SnSi3 (space group P-4m2), on the lattice of Si3Ge
functional: GFN1-xTB (tight binding)
lowest optical-branch frequency at the BZ center (negative for an imaginary mode): 27.40 cm-1

Zn2NBr, freestanding sheet, +1% biaxial strain in its plane
functional: DFT-LDA
lowest optical-branch frequency at the BZ center (negative for an imaginary mode): 74.27 cm-1

ZrHf3Si4 (space group Pm)
functional: PET-OMAD-S (machine-learned potential)
lowest optical-branch frequency at the BZ center (negative for an imaginary mode): 110.9 cm-1

Hf3ZrNb2N6 (space group P3m1)
functional: PET-OMat-S (machine-learned potential)
lowest optical-branch frequency at the BZ center (negative for an imaginary mode): 68.91 cm-1

InTe (space group I4/mcm), +2% biaxial strain in the (001) plane
functional: DFT-LDA
lowest optical-branch frequency at the BZ center (negative for an imaginary mode): -41.18 cm-1

MgMo4Al (space group C2/m)
functional: PET-OMat-S (machine-learned potential)
lowest optical-branch frequency at the BZ center (negative for an imaginary mode): 122.5 cm-1

α-MoB2, +0.75% shear strain between [0001] and [11-20]
functional: r²SCAN
remark: doubtful: differences from other cells or methods may come from unequal k-meshes, smearings or other settings
lowest optical-branch frequency at the BZ center (negative for an imaginary mode): 282.0 cm-1

RbAgI2 (space group P-3m1), at 1 GPa
functional: WC
lowest optical-branch frequency at the BZ center (negative for an imaginary mode): 61.37 cm-1

IrCoCu4Al6 (space group P2/m)
functional: SevenNet-l3i5 (machine-learned potential)
lowest optical-branch frequency at the BZ center (negative for an imaginary mode): -65.88 cm-1

vacancy-ordered double perovskite Cs2SnBr6
functional: GGA-PBEsol
lowest optical-branch frequency at the BZ center (negative for an imaginary mode): 30.24 cm-1
ne − no: 0.000

Ga2AlP2As (space group P3m1)
functional: GGA-PBE
lowest optical-branch frequency at the BZ center (negative for an imaginary mode): 45.25 cm-1

Cu2GaAlO4 (space group P-3m1), +1% biaxial strain in the (0001) plane
functional: MACE-MPA-0 (machine-learned potential)
lowest optical-branch frequency at the BZ center (negative for an imaginary mode): 60.70 cm-1

FeCo2Pt2 (space group I4/mmm)
functional: MACE-MPA-0 (machine-learned potential)
lowest optical-branch frequency at the BZ center (negative for an imaginary mode): 65.40 cm-1

CsCuZrN2 (space group P-4m2)
functional: PET-MAD-S 1.6 (machine-learned potential)
lowest optical-branch frequency at the BZ center (negative for an imaginary mode): 56.41 cm-1

SnSiO4 (space group Cmmm), +1% biaxial strain in the (001) plane
functional: GGA-PBEsol
lowest optical-branch frequency at the BZ center (negative for an imaginary mode): 141.4 cm-1
relative permittivity εr (electronic contribution, averaged over directions): 4.124
long-wavelength refractive index n∞ averaged over polarisation directions: 2.031

TaWVP3 (space group Cm)
functional: PET-OMAD-S (machine-learned potential)
lowest optical-branch frequency at the BZ center (negative for an imaginary mode): 123.5 cm-1

In3B2AlSb6 (space group C222)
functional: SevenNet-0 (machine-learned potential)
remark: doubtful: it relaxed to a cell whose proportions differ from the given one's by over 8%
lowest optical-branch frequency at the BZ center (negative for an imaginary mode): 37.77 cm-1

MgSnN2 (space group R3m), on the lattice of MgGeN2
functional: PET-OMAD-S (machine-learned potential)
lowest optical-branch frequency at the BZ center (negative for an imaginary mode): 85.72 cm-1

ZrTiO4 (space group I-4m2), on the lattice of HfZrO4
functional: GGA-PBEsol
lowest optical-branch frequency at the BZ center (negative for an imaginary mode): -262.4 cm-1
relative permittivity εr (electronic contribution, averaged over directions): 5.720
long-wavelength refractive index n∞ averaged over polarisation directions: 2.392
ne − no: -0.133
expt.: ZrTiO4 (Pbcn): refractive index = 2.2 (film, at 500 nm)

antifluorite Mg2Ge
functional: PBE+D3(BJ)
lowest optical-branch frequency at the BZ center (negative for an imaginary mode): 225.8 cm-1

TaNb (space group Cmmm), on the lattice of TaW
functional: r²SCAN
lowest optical-branch frequency at the BZ center (negative for an imaginary mode): 123.3 cm-1

TiTaW (space group Imma)
functional: EAM (force field)
lowest optical-branch frequency at the BZ center (negative for an imaginary mode): -86.54 cm-1

NaBeSb (space group P63/mmc), -0.8% biaxial strain in the (0001) plane
functional: GGA-PBEsol
lowest optical-branch frequency at the BZ center (negative for an imaginary mode): 49.05 cm-1

MgLi3 (space group P63/mmc)
functional: PET-OMat-S (machine-learned potential)
lowest optical-branch frequency at the BZ center (negative for an imaginary mode): 72.37 cm-1

CdZnSe2 (space group P3m1)
functional: WC
lowest optical-branch frequency at the BZ center (negative for an imaginary mode): 31.91 cm-1

NaYbS2 (space group R-3m), on the lattice of NaYbSe2
functional: GGA-PBE
lowest optical-branch frequency at the BZ center (negative for an imaginary mode): 71.85 cm-1
relative permittivity εr (electronic contribution, averaged over directions): 4.853
long-wavelength refractive index n∞ averaged over polarisation directions: 2.203
ne − no: -0.300

NiCu4 (space group R-3m)
functional: PET-OMat-S (machine-learned potential)
lowest optical-branch frequency at the BZ center (negative for an imaginary mode): 69.76 cm-1

PtCoGeSi (space group P21)
functional: PET-OMat-S (machine-learned potential)
lowest optical-branch frequency at the BZ center (negative for an imaginary mode): 67.28 cm-1

alpha-cristobalite SiO2, -1.5% uniaxial strain along [001], other dimensions held
functional: non-SCC DFTB (tight binding)
lowest optical-branch frequency at the BZ center (negative for an imaginary mode): 46.06 cm-1

C15 ScAl2
functional: WC
lowest optical-branch frequency at the BZ center (negative for an imaginary mode): 155.8 cm-1

TiCoAgAl (space group P4mm)
functional: GGA-PBEsol
lowest optical-branch frequency at the BZ center (negative for an imaginary mode): 105.5 cm-1

LiBiO2 (space group R-3m)
functional: DFT-LDA
lowest optical-branch frequency at the BZ center (negative for an imaginary mode): -162.3 cm-1